DFT results

B1 lead sulfide, (001) slab, 12.0 Å thick film by DFT (PBE) → mean distance to the nearest neighbour 2.757 Å, distance between the film's outermost nuclei 8.923 Å, shortest distance between two atoms 2.750 Å
alpha-copper indium diselenide, (110) slab, 8.3 Å thick film by PBE+D3(BJ) → calculated smallest direct gap 0.591 eV [experiment: bulk CuInSe2 (chalcopyrite, I-42d): band gap 1.02 eV (300 K)]
hexagonal HfMoS₄ [P6̄m2], Bi at the S position (Bi_S) (next to 3 Mo), 25% Bi-doped by DFT (PBE) → density of states within about 0.4 eV of the Fermi level 0.565 states/eV per atom
Rh3Pb2Se2 [R-3m], As substituting for Pb (6-fold site), 1 in 8 by DFT (LDA) → density of states within about 0.4 eV of the Fermi level 0.532 states/eV per atom
Mg2Ag4SiGeTe8 [C2] by DFT (PBEsol) → density 5.436 g/cm³, mean distance to the nearest neighbour 2.641 Å, lattice constant a 8.893 Å, lattice constant b 12.36 Å, lattice constant c 8.899 Å, β of the conventional cell 90.01 °
Janus PtSSe [P3m1] by DFT (r2SCAN) (remark: doubtful: it includes the strain energy of another functional's geometry) → formation energy -0.41 eV per atom
tetragonal IrLaSi₃ [I4mm], neutral Si vacancy (V_Si) (5-fold site), pure-element reservoirs, 45-atom supercell by DFT (PBEsol) → formation energy 2.23 eV
orthorhombic ordered Sn₀.₅Ge₀.₅O₂ [Cmmm], (010) slab, 6.6 Å thick film by HSE06@PBE → calculated band gap 2.87 eV